DFT results

Within HISS, a (101)-oriented surface of zirconium niobium nitride (ZrNb₂N) in P4/nmm, tetragonal (9.4 Å slab) is found to have a computed bandgap energy of 0.00 eV.
Within DFT-PBEsol, a (112̄0)-oriented surface of NbTiCAs in P6̄m2, hexagonal (8.1 Å slab) is found to have a computed bandgap energy of 0.00 eV.
A (110)-oriented surface of barium arsenide (Ba₂As) in Fm3̄m, cubic (16.4 Å slab) was studied in DFT-HSE06, where its computed bandgap energy equals 0.00 eV.
Within DFT-r2SCAN, a (010)-oriented surface of rubidium cobalt oxide (RbCo₃O₆) in C2/m, monoclinic (4.2 Å slab) is found to have a computed bandgap energy of 0.40 eV.
Within PBEsol0, Zn7S3Te2Se2 in Imm2 is found to have a computed bandgap energy of 2.16 eV.
Within vdW-DF2, ordered TiIn₀.₅Al₀.₅ in P4/mmm, tetragonal is found to have a computed bandgap energy of 0.00 eV.
Within DFT-HSE06, palladium aluminum antimonide (Pd₈Al₂Sb) in C2/m, monoclinic is found to have a computed bandgap energy of 0.00 eV.
A (311)-oriented surface of L12 AlNi₃ (6.4 Å slab) was studied in vdW-DF2, where its computed bandgap energy equals 0.00 eV. Experiment gives bulk AlNi3 (Cu3Au type, Pm-3m) a band gap of 0 eV (a metal, no gap).
Within DFT-PBEsol, a (100)-oriented surface of Cu₂GeS₂Te in Imm2, orthorhombic (7.8 Å slab) is found to have a computed bandgap energy of 0.19 eV.
Within vdW-DF-C09, Ni5Ag3 in Cmmm is found to have a computed bandgap energy of 0.00 eV.
A (110)-oriented film of intermetallic Ru₃Ir₂NiAl₂ (thickness ≈ 8 Å, indices referred to the ordered cell, Ga substituted for the outermost Al) was studied in HSE03, where its computed bandgap energy equals 0.00 eV.
K2Ir2Te3Se in Cm was studied in optB88-vdW, where its computed bandgap energy equals 0.83 eV.
Within DFT-PBEsol, a (100)-oriented surface of iridium silver germanide (IrAgGe₂) in Pmn2₁, orthorhombic (7.4 Å slab) is found to have a computed bandgap energy of 0.00 eV.
Within DFT-HSE06, the (010) surface of Nb2IrPdSi2 in Pmc21 (7.3 Å film) is found to have a computed bandgap energy of 0.00 eV.
Within DFT-HSE06, beryllium zinc selenide (BeZnSe₂) in Pmn2₁, orthorhombic is found to have a computed bandgap energy of 3.34 eV.
Within HSE12s, a (100)-oriented surface of vanadium molybdenum boride (V₂MoB₄) in Immm, orthorhombic (7.5 Å slab) is found to have a computed bandgap energy of 0.00 eV.
A (100)-oriented surface of intermetallic ZrCuGa in Pnma, orthorhombic (6.5 Å slab) was studied in HISS, where its computed bandgap energy equals 0.00 eV.
Within DFT-r2SCAN, MoNi2Si3 in Pmc21 is found to have a computed bandgap energy of 0.00 eV.
A (110)-oriented surface of AgAsO₃ in C2/m, monoclinic (4.1 Å slab) was studied in HISS, where its computed bandgap energy equals 3.94 eV.
The (001) surface of TiSiO4 in P-421m (5.7 Å film) was studied in DFT-HSE06, where its computed bandgap energy equals 4.38 eV.
A (112̄0)-oriented surface of ordered CdS₀.₂Se₀.₆Te₀.₂ in R3m, rhombohedral (8.6 Å slab) was studied in DFT-HSE06, where its computed bandgap energy equals 2.16 eV.
Sn₂MgCa₂BaO₈ in P3̄, trigonal was studied in DFT (LDA), where its computed bandgap energy equals 2.63 eV.
Sb3Te2 in C2/m was studied in SG4, where its computed bandgap energy equals 0.00 eV.
A (110)-oriented film of intermetallic CaY₂Ru (thickness ≈ 10 Å, indices referred to the ordered cell, Sr substituted for the outermost Ca) was studied in DFT-PBEsol, where its computed bandgap energy equals 0.00 eV.